Calculated properties

[ωB97X-D3(BJ)] the gas-phase oxidative addition Mo(CH2CHCHCH2)2 + NH3 → MoH(CH2CHCHCH2)2(NH2): reaction entropy ΔSr (298 K, 1 bar) = -178.1 J/(mol K), ZPE contribution to the enthalpy of reaction = 12.5 kJ/mol
[DD-PBE0 on HSE06 geometries] monoclinic ZrO2 (P21/c), La on Zr's site next to Ti on Zr's site, charge -2, spin 1/2, about C1 symmetry, nucleus: Zr with 7 O at 2.06 to 2.23 Å, 3.27 Å from the atom with the most spin: local spin population from Voronoi analysis = 0.000 electrons
[GGA-PBEsol] N transport along the Σ5 (001) twist grain boundary in fcc Rh (remark: the same calculation in r2SCAN missed its lab check): relative energy of substitutional N, referenced to the most stable N state there = 0.70 eV, interstitial N energy relative to the most stable N site there = 0.00 eV
[PBEsol on HSE06 geometries] bixbyite In₂O₃, substitutional Pd on the In site, charge 0, spin 1/2, on the In site with 6 O at a mean 2.18 Å, about Ci symmetry, nucleus: In with 6 O at 2.14 to 2.24 Å, 3.35 Å from the atom with the most spin, mean of 2 alike, the higher in axial coupling's size of 2 such (remark: the sign means little, as η is near 1): CQ(¹¹⁵In) = -73.8 MHz
[PBE0-D3(BJ) on r2SCAN+rVV10 geometries] amorphous phase of Ta₃N₅, reaction Ta-N + H2S → Ta-SH + H-N of one molecule with one Ta-N bond, at one 1.94 Å bond picked for a low product, with the attacked Ta bonded to 5 N, and the leaving N to 3 Ta at angles of 100° and 102° to the bond (remark: a learned potential made the glass): computed E_LUMO − E_HOMO at Γ for the starting cell without the molecule = 3.08 eV
[CCSD(T) with measured sublimation enthalpies] the reaction PtF6(g) + 3/2 Si2H6(g) → Pt(s) + 3 SiF2(g) + 9/2 H2(g): change in enthalpy on reaction, ΔH, at 298 K = -15.02 eV
[PBE0-D3(BJ)//ωB97X-D3(BJ)] gas-phase formation of WHF₅ and GeH₃F from WF₆ and GeH₄ via ligand exchange (remark: not checked against measurements): activation enthalpy ΔH‡ at 298 K for the singlet pathway from isolated reactants = 136.5 kJ/mol
[DD-PBE0 on HSE06 geometries] wurtzite AlN (P6₃mc, No. 186), substitutional Ca on the Al site adjacent to substitutional Zr on the Al site, charge +1, spin 1/2, about C1 symmetry, nucleus: Al with 4 N at 1.85 to 1.90 Å, 1.9 Å from the atom with the most spin, the higher in isotropic coupling's size of 2 such: e²qQ/h of ²⁷Al = 6.63 MHz, local spin population from Voronoi analysis = -0.005 electrons